Calculated properties

| Formula | Case | Theory | Remark | Standard deviation over samples of the lowest formation energy plus long-range migration barrier (charge +1) [eV] |
|---|---|---|---|---|
| H_i in a-In-Ti-O (In:Ti = 5:1) | E_F = E_CBM, μ = ½E(H₂) | HISS | a learned potential made the glass; the activation energy is too high, to judge by measurements on In-Ga-Zn oxides | 0.09 |